{"compound": "Hf2Zr2NbN5", "space_group": "I4mm", "system": "(110) surface, 6.7 Å film", "method": "DFT (r2SCAN)", "average nearest-neighbor distance ⟨d_NN⟩ [Å]": 2.181, "film thickness (nucleus to nucleus) [Å]": 4.782, "minimum distance between any two atoms [Å]": 2.016}
{"compound": "PdNi2Al3(110) surface", "space_group": "P4/mmm", "system": "4.1 Å film", "method": "DFT (r2SCAN)", "γ_surf [J m⁻²]": 1.67}
{"compound": "V2CuGa(010) surface", "space_group": "P21/m", "system": "6.2 Å film", "method": "DFT (LDA)", "electronic density of states near the Fermi level (within about 0.2 eV) [states/eV per atom]": 0.879}
{"compound": "Mo5S7SeTe2", "space_group": "Cm", "system": "atomically thin sheet, 1 layer", "method": "HISS", "remark": "doubtful", "IP [eV]": 6.14}
{"compound": "δ-Pd2Al3", "space_group": "P-3m1", "system": "In replacing Pd (In_Pd), 1 in 18", "method": "DFT (r2SCAN)", "electronic density of states near the Fermi level (within about 0.4 eV) [states/eV per atom]": 0.205}
{"compound": "KTl(10-10) surface", "space_group": "P63/mmc", "system": "13.9 Å film", "method": "hybrid DFT (HSE06)", "computed electronic band gap [eV]": 0.00}
{"compound": "ZrSnS2Te2", "system": "Br replacing S (Br_S) (next to 2 Sn and 1 Zr) in a sheet, 1 in 12", "method": "DFT (r2SCAN)", "ΔE_sub [eV]": -0.61}
{"compound": "Eu2PBr(11-20) surface", "space_group": "R-3m", "system": "6.3 Å film", "method": "hybrid DFT (HSE06)", "net magnetization [Bohr magnetons per atom]": 3.50}
{"compound": "Sc10Sb3Te3", "space_group": "P-62m", "system": "Bi substituting for Sc (next to 3 Sb, 2 Sc and 3 Te), 1 in 20", "method": "optB88-vdW", "remark": "doubtful: it includes the strain energy of another functional's geometry", "ΔE_sub [eV]": 1.98}
{"compound": "Ir2RhCo4Ni", "space_group": "P4/mmm", "system": "neutral Ir monovacancy (V_Ir) (next to 8 Co and 4 Ni), 32-atom cell", "method": "DFT (r2SCAN)", "mean outward displacement of first-shell atoms from the defect site [Å]": -0.043, "maximum host-atom displacement [Å]": 0.069}
{"compound": "NiAl2(100) surface", "space_group": "C2/m", "system": "6.4 Å film", "method": "DFT (r2SCAN)", "γ_surf [J m⁻²]": 1.15}
{"compound": "Hf2ZrCN2(100) surface", "space_group": "Immm", "system": "9.7 Å film", "method": "DFT (r2SCAN)", "work function φ [eV]": 2.94}
{"compound": "Nb5AlSn2", "space_group": "I4/mcm", "method": "r²SCAN+SOC", "remark": "doubtful: it includes the strain energy of another functional's geometry", "E_form [eV atom⁻¹]": -0.29}
{"compound": "Pt2CuZn(100) surface", "space_group": "I4/mmm", "system": "7.9 Å film", "method": "DFT (r2SCAN)", "average nearest-neighbor distance ⟨d_NN⟩ [Å]": 2.611, "film thickness (nucleus to nucleus) [Å]": 5.998, "minimum distance between any two atoms [Å]": 2.588}
{"compound": "TiBr2", "system": "sheet", "method": "TASK", "electron affinity χ [eV]": 3.89}
{"compound": "Fe4Pt2Pd2GaSi2Ge", "space_group": "I4mm", "method": "SevenNet-0 (machine-learned potential)", "bulk modulus [GPa]": 195}
{"compound": "V3W3Mo2", "space_group": "Immm", "system": "(100) surface, 7.7 Å film", "method": "mBEEF", "electronic density of states near the Fermi level (within about 0.2 eV) [states/eV per atom]": 0.968}
{"compound": "Nb5Ir4Zn", "space_group": "P4/mmm", "method": "DFT (r2SCAN)", "lattice parameter a [Å]": 2.860, "unit-cell edge length c [Å]": 19.39}
{"compound": "YRu2Ge2(100) surface", "space_group": "I4/mmm", "system": "4.2 Å film", "method": "BEEF-vdW", "remark": "doubtful: it includes the strain energy of another functional's geometry", "γ_surf [J m⁻²]": 1.73}
{"compound": "Cd2SSe", "space_group": "I41/amd", "system": "(110) surface, 7.8 Å film", "method": "HISS", "remark": "doubtful: this k-mesh is coarse for a metal", "electron affinity χ [eV]": 4.51}
{"compound": "B35 iron germanide(10-11) surface", "system": "10.6 Å film", "method": "hybrid DFT (HSE06)", "electronic density of states near the Fermi level (within about 0.2 eV) [states/eV per atom]": 0.274, "spin polarisation of the electronic states near the Fermi level [%]": -3.50, "largest on-site spin moment [μB]": 2.784}
{"compound": "Sc5As4S", "space_group": "I4/m", "system": "P replacing As (P_As), 1 in 16", "method": "DFT (r2SCAN)", "ΔE_sub [eV]": -0.22}
{"compound": "TaPt(110) surface", "space_group": "P4/mmm", "system": "9.9 Å film", "method": "DFT (LDA)", "electronic density of states near the Fermi level (within about 0.2 eV) [states/eV per atom]": 0.817}
{"compound": "Ru2CoAl3", "space_group": "P4/mmm", "system": "neutral Al monovacancy (V_Al) (8-fold site), 24-atom cell", "method": "DFT (r2SCAN)", "mean outward displacement of first-shell atoms from the defect site [Å]": -0.059, "maximum host-atom displacement [Å]": 0.069}
{"compound": "TlCuF3(100) surface", "space_group": "I4/mcm", "system": "11.9 Å film", "method": "r²SCAN+rVV10+SOC", "electronic density of states near the Fermi level (within about 0.2 eV) [states/eV per atom]": 0.257}
{"compound": "WAl4", "space_group": "Cm", "system": "Sb substituting for W (11-fold site), 1 in 6", "method": "hybrid DFT (HSE06)", "electronic density of states near the Fermi level (within about 0.4 eV) [states/eV per atom]": 0.214}
{"compound": "YCdAl", "space_group": "Cmcm", "method": "PET-OMat-S (machine-learned potential)", "volume per atom [Å3/atom]": 23.0}
{"compound": "SrNi2P2", "space_group": "I4/mmm", "method": "DFT (r2SCAN)", "volume per atom [Å3/atom]": 16.8}
{"compound": "tin(IV) sulfide", "space_group": "Fd-3m", "method": "TASK", "computed electronic band gap [eV]": 2.06, "experimental value": "SnS2 (P-3m1): band gap 2.31 eV"}
{"compound": "Ga3AlP3As", "space_group": "Pmm2", "system": "(100) surface, 9.7 Å film", "method": "DFT-PBEsol", "computed minimum vertical band gap [eV]": 1.316}
{"compound": "NaBi2TaO6", "space_group": "R3", "system": "W replacing Ta (W_Ta), 1 in 4", "method": "hybrid DFT (HSE06)", "remark": "doubtful: it includes the strain energy of another functional's geometry", "ΔE_sub [eV]": 4.03}
{"compound": "Y2Pt6Si(0001) surface", "space_group": "R-3m", "system": "11.5 Å film", "method": "DFT (r2SCAN)", "remark": "doubtful", "work function φ [eV]": 4.86}